First-principles data

Task: estimate the G0W0 from r2SCAN + r2SCAN+rVV10 relaxation energies result for Ta in an interstitial position (Ta_i) in rhombohedral InSe (remark: a lower state may be missing; spin-orbit coupling matters here, and is left out; less sure for a partly filled d or f shell; a charge may not be stable; not converged with the cell's size; not checked against measurements).
Answer: E(1-/0) - E_VBM 1.16 eV

Q: What does dielectric-dependent range-separated hybrid r2SCAN give for Hf on S's site in free-standing monolayer 2H-MoS2 (remark: a charge is only barely stable; such values missed their lab check)?
A: The E(1-/0) - E_VBM is 2.73 eV, the E_CBM - E(1-/0) is 0.02 eV and the ε(0/-1) − E_vac is -3.93 eV.

Q: What does G0W0 from r2SCAN + r2SCAN+rVV10 relaxation energies give for P at the Cd position (P_Cd) in wurtzite CdSe (P63mc, #186) (remark: spin-orbit coupling matters here, and is left out; a charge may not be stable; an unsure finite-size correction; not converged with the cell's size; not checked against measurements)?
A: The E(2+/3+) - E_VBM is 0.49 eV.

Q: What does DFT (r2SCAN) give for a vacancy of Hf next to a vacancy of O in monoclinic HfO2 (P21/c) (in its lowest form at each charge) (remark: its two charges lie on unlike sites or axes; not checked against measurements)?
A: The E(3-/2-) - E_VBM is 4.30 eV, the pressure derivative of the (-2/-3) level position above the valence-band maximum is 21 meV/GPa and the pressure coefficient of the depth of the (-2/-3) charge transition level below the conduction band edge is -16 meV/GPa.

Q: What does DFT (r2SCAN) give for the O-site N dopant in amorphous InGaZnO (In/Ga/Zn = 5/1/3) (O site originally coordinated by Zn (1.99 Å) and two In (2.05 and 2.09 Å)) (remark: a learned potential made the glass; not checked against measurements, and a related check on crystals missed; one site in one model; in a larger cell the conduction band may take its electrons)?
A: The E(1-/1+) - E_VBM is 0.73 eV.

Q: What does DD-r2SCAN give for vanadium (V, which isn't a vacancy) on Si's site in α-quartz SiO2 (P3221) (net spin 1 μB at charge 0 and 2 μB at charge -1)?
A: The E(1-/0) - E_VBM is 5.96 eV and the E_CBM - E(1-/0) is 4.62 eV.

Q: What does HISS give for Si at the N position (Si_N) in hexagonal GaN (net spin moment: 1 μB for charge +4, 0 μB for charge +3, metastable defect configuration for charge +4) (remark: it has rearranged away from the named sites; one charge is never the lowest (negative U); the same atoms are lower as another defect; an unsure charge correction; this method missed its lab check)?
A: The E(3+/4+) - E_VBM is 1.02 eV and the E_CBM - E(3+/4+) is 3.04 eV.

Task: estimate the HISS result for a native Si interstitial (Si_i) in β-Si3N4 (net spin moment: 1 μB for charge -3, 0 μB for charge -4, metastable defect configuration for charge -3) (remark: an unsure charge correction; this method missed its lab check).
Answer: E(4-/3-) - E_VBM 5.65 eV and E_CBM - E(4-/3-) 0.98 eV

Q: What does dielectric-dependent range-separated hybrid r2SCAN give for Re substituting for W in an isolated 2H-WSe2 monolayer biaxially compressed by 2% (remark: such values missed their lab check)?
A: The E(0/1+) - E_VBM is 1.55 eV, the E_CBM - E(0/1+) is 1.12 eV, the ε(+1/0) − E_vac is -4.15 eV, the E(1-/0) - E_VBM is 2.27 eV, the E_CBM - E(1-/0) is 0.40 eV and the ε(0/-1) − E_vac is -3.43 eV.

Task: estimate the hybrid DFT (HSE06) result for a native Si interstitial (Si_i) in 4H-SiC (spin state with total moment 1 μB for defect charge +1 and 0 μB for defect charge 0) (remark: a lower state was found; one charge is never the lowest (negative U)).
Answer: E(0/1+) - E_VBM 1.83 eV and E_CBM - E(0/1+) 1.31 eV

Task: estimate the r2SCAN with HSE06 band edges result for Pd in an interstitial position (Pd_i) in w-AlN (remark: a lower state may be missing; less sure for a partly filled d or f shell; the host's gap may be too narrow).
Answer: E(0/1+) - E_VBM 1.92 eV and E_CBM - E(0/1+) 3.68 eV

Q: What does DD-RSH-CAM give for Ta on Ge's site in zinc-blende GeSi (F-43m) (remark: spin-orbit coupling matters here, and is left out; less sure for a partly filled d or f shell)?
A: The E(1-/0) - E_VBM is 0.50 eV and the E_CBM - E(1-/0) is 0.51 eV.

Task: estimate the hybrid DFT (HSE06) result for Ta at the Zr position (Ta_Zr) in ZrO2 (Pca21, #29) (remark: spin-orbit coupling matters here, and is left out; less sure for a partly filled d or f shell; the host's gap may be too narrow; this method missed its lab check).
Answer: E(0/1+) - E_VBM 4.70 eV, E_CBM - E(0/1+) 0.83 eV, E(1-/0) - E_VBM 5.01 eV and E_CBM - E(1-/0) 0.52 eV

Q: What does hybrid DFT (HSE06) give for Re on Zn's site in wurtzite ZnO (P63mc) (remark: spin-orbit coupling matters here, and is left out; less sure for a partly filled d or f shell; the host's gap may be too narrow)?
A: The E(2+/3+) - E_VBM is 1.93 eV and the E_CBM - E(2+/3+) is 0.62 eV.

Task: estimate the hybrid DFT (HSE06) result for Sc_Mo in free-standing monolayer 2H-MoTe2 (remark: such values missed their lab check).
Answer: E(0/1+) - E_VBM -0.14 eV, E_CBM - E(0/1+) 1.70 eV, ε(+1/0) − E_vac -5.35 eV, E(1-/0) - E_VBM 0.76 eV, E_CBM - E(1-/0) 0.81 eV and ε(0/-1) − E_vac -4.46 eV

Task: estimate the hybrid DFT (HSE06) result for O on B's site beside a vacancy of N in free-standing monolayer h-BN (remark: the same atoms are lower as another defect; such values missed their lab check).
Answer: E(1-/0) - E_VBM 5.09 eV and ε(0/-1) − E_vac -1.48 eV

Q: What does dielectric-dependent range-separated hybrid r2SCAN give for the adsorbed O atom on suspended monolayer SnS with the puckered, black-phosphorus-like structure (remark: one charge is never the lowest in HSE06 (negative U); an unsure charge correction; a charge is only barely stable; such values missed their lab check)?
A: The E(1+/2+) - E_VBM is 0.48 eV, the E_CBM - E(1+/2+) is 2.60 eV and the ε(+2/+1) − E_vac is -5.19 eV.

Task: estimate the r2SCAN+rVV10 result for a vacancy of W in free-standing monolayer WS2 (2H) under 2% biaxial compression (remark: such values missed their lab check).
Answer: E(0/1+) - E_VBM -0.14 eV, E_CBM - E(0/1+) 2.25 eV, ε(+1/0) − E_vac -6.01 eV, E(1-/0) - E_VBM 1.17 eV, E_CBM - E(1-/0) 0.93 eV and ε(0/-1) − E_vac -4.69 eV

Task: estimate the hybrid DFT (HSE06) result for substitutional Y (Y_Si) in Si-I (remark: not converged with the cell's size; a charge may not be stable; not checked against measurements).
Answer: E(0/1+) - E_VBM 0.37 eV, E_CBM - E(0/1+) 0.77 eV, E(1-/0) - E_VBM 0.55 eV and E_CBM - E(1-/0) 0.59 eV

Q: What does dielectric-dependent range-separated hybrid r2SCAN give for substitutional defect N_O in an unsupported BiOCl sheet one monolayer thick (remark: one charge is never the lowest in HSE06 (negative U); such values missed their lab check)?
A: The E(1+/2+) - E_VBM is 1.95 eV, the E_CBM - E(1+/2+) is 2.99 eV, the ε(+2/+1) − E_vac is -6.86 eV, the E(0/1+) - E_VBM is 1.41 eV, the E_CBM - E(0/1+) is 3.52 eV and the ε(+1/0) − E_vac is -7.39 eV.

Q: What does DFT (r2SCAN) give for O-site N in amorphous In-Zn mixed oxide ([In]:[Zn] = 1:2) (site: O, original first shell: 3 Zn at 1.92/1.99/2.08 Å + 1 In at 2.10 Å) (remark: a learned potential made the glass; not checked against measurements, and a related check on crystals missed; one site in one model)?
A: The E(1-/1+) - E_VBM is 0.73 eV.

Task: estimate the hybrid DFT (HSE06) result for W at the Ga position (W_Ga) in ZnInGaO4 (R3m, #160) (remark: spin-orbit coupling matters here, and is left out; less sure for a partly filled d or f shell; the host's gap may be too narrow).
Answer: E(2+/3+) - E_VBM 2.09 eV, E_CBM - E(2+/3+) 0.95 eV, E(1+/2+) - E_VBM 2.92 eV and E_CBM - E(1+/2+) 0.12 eV

Q: What does hybrid DFT (HSE06) give for Cr in an interstitial position (Cr_i) in monoclinic Ga2O3 (remark: a lower state may be missing; less sure for a partly filled d or f shell; a charge may not be stable; the host's gap may be too narrow; this method missed its lab check)?
A: The E(1+/2+) - E_VBM is 3.82 eV, the E_CBM - E(1+/2+) is 0.41 eV, the E(0/1+) - E_VBM is 3.98 eV and the E_CBM - E(0/1+) is 0.25 eV.

Q: What does DD-RSH-CAM give for S on F's site in rhombohedral YOF (R-3m) (remark: an unsure finite-size correction; the host's gap may be too wide; this method missed its lab check)?
A: The E(1+/5+) - E_VBM is 3.35 eV and the E_CBM - E(1+/5+) is 5.17 eV.